Calculated properties

At the RPBE//r²SCAN+rVV10 level, the reaction O-Zr(NMe2)3* + NH3 → O-Zr(NH2)(NMe2)2* + HNMe2 (co-reactant's ligand exchange; following O-H* + Zr(NMe2)4 → O-Zr(NMe2)3* + HNMe2; the grafted Zr is bonded to one O and one OH of the surface) on α-cristobalite SiO2(101) surface with a single-silanol density of 4.9 nm⁻² (surface cell area 1.63 nm²) (remark: r2SCAN+rVV10 missed its lab check on barriers; a barrierless path may exist; a lower path may exist) shows a transition-state energy relative to the adsorbed state of 1.25 eV and a transition-state energy relative to the separated reactants of 1.22 eV.
According to HSE06-D3(BJ)//r²SCAN+rVV10, the reaction NH2* → NH* + H* (decomposition of an adsorbed fragment; the group's H moves to a surface C atom that is bonded to its site) at two bonded surface atoms (Si-NH2 and bare C) on 4H-SiC(11-20), otherwise H-terminated (surface cell area 1.07 nm²) (remark: r2SCAN+rVV10 missed its lab check on barriers) has an energy barrier of 2.26 eV and a reverse activation energy of 1.85 eV.
At the RPBE//r²SCAN+rVV10 level, the etch step (*Si)(*SiH)2SiH + H2O(g) → (*Si)(*SiH)SiH(OH) + *SiH2 (H2O breaking the Si-Si chain bond) on H-terminated Si(110) (one H per surface Si atom) (1.25 nm² supercell) (remark: r2SCAN+rVV10 missed its lab check on barriers) shows an intrinsic activation barrier (referenced to the adsorbed reactants) of 2.11 eV, a transition-state energy relative to the separated reactants of 2.16 eV, a reverse activation energy of 1.36 eV and an overall barrier height (largest energy of any state relative to any preceding state) of 2.16 eV.
According to r²SCAN+rVV10, the reaction Mo(C6H6)* + H2 → MoH(C6H6)* + H* (with that H on an atom that held the fragment, with further changes of bonds) on amorphous Si3N4 with 4.3 NH2 and 4.3 NH per nm², carrying the product of Mo(C6H6)2 → Mo(C6H6)* + C6H6 (1.16 nm² cell) (remark: not checked against measurements; a lower path may exist; includes a rearrangement of the surface; its edge-sharing tetrahedra may be unusually reactive; one patch of a glass that a learned potential made; the adsorbed molecule has a nearly broken bond; the precursor's own reaction is doubtful; the slab has a lower form) has a ΔE‡ (from the adsorbed state) of 1.50 eV.